DFT results

Within EAM (force field), the (110) surface of TiTa4W5 [P4/mmm] (9.0 Å film) is found to have a γ_surf of 2.13 J/m².

Calcium substituting for magnesium (next to 2 Au, 4 Mg and 6 Pt) in AuMg6Pt5 [P2/m, No. 10] (1/12 substitution) was studied in SOGGA11 (remark: doubtful: it includes the strain energy of another functional's geometry), where its substitution energy equals 1.17 eV.

the (0001) Sc2Te3 surface [R-3c, No. 167] (film thickness 6.6 Å) was studied in HSE, where its ionization energy equals 5.20 eV.

The neutral carbon vacancy (next to 6 Ti) in C2P2Ti3V [P3m1, No. 156] (32-atom supercell) was studied in r²SCAN+D3(BJ), where its electronic DOS in a window of about ±0.4 eV centered on the Fermi energy equals 0.438 states/eV per atom.

C2VW [Imm2, No. 44] was studied in PBEsol+DMFT, where its largest persistent d-electron local moment in the paramagnet equals 0.236 μB, its largest instantaneous d-shell magnetic moment equals 1.745 μB and its ratio of the quasiparticle effective mass to the band mass equals 1.163.

the (100) MoTa surface [C2/m, No. 12] (film thickness 11.9 Å) was studied in r²SCAN+SOC, where its work function equals 3.94 eV.

Within DFT-LDA, Cu substituting for Al (site 2 of 5) in CoAl7 [P2/m] (1 in 28) (remark: doubtful: it includes the strain energy of another functional's geometry) is found to have a substitution energy of -0.23 eV.

A neutral barium-on-strontium antisite defect in ordered Ba0.5Sr0.5Te [R3m, No. 160] (28-atom supercell) was studied in r²SCAN, where its mean radial displacement of the defect's first coordination shell (positive outward) equals 0.078 Å and its maximum host-atom displacement equals 0.081 Å.

The (10-10) surface of Zr3CoAl3Sn2 [P-62m] (12.1 Å film) was studied in GGA-PBEsol, where its γ_surf equals 1.21 J/m².

Within HSE, the (100) surface of Cu2GeS3 [Cmc21] (11.0 Å film) is found to have a mean nearest-neighbor separation of 2.225 Å, a film thickness (nucleus to nucleus) of 9.382 Å and a shortest interatomic distance of 2.173 Å.

The (10-10) surface of PdNiSn2 [P-3m1] (6.9 Å film) was studied in BEEF-vdW, where its work function equals 4.38 eV.

A neutral phosphorus-on-manganese antisite defect (site 2 of 2) in ordered MnP0.5As0.5 [Pmn21, No. 31] (32 atoms per supercell, pure elements as reference) was studied in MACE-MPA-0 (machine-learned potential), where its E_f equals 2.31 eV.

Within GLLB-SC, BaF6PbSr [Imm2, No. 44] is found to have a hole effective mass (harmonic mean over directions) of 2.989 m₀.

Within GGA-PBEsol, CuAgZnSiTe4 [C2] is found to have an average volume per atom of 27.5 Å^3/atom.

V5Cr [P63/mmc] was studied in SevenNet-0 (machine-learned potential), where its E_form equals 0.04 eV/atom.

CsFeH6MgRb [P3m1, No. 156] was studied in AM05 (remark: doubtful), where its hole effective mass (harmonic mean over directions) equals 8.088 m₀.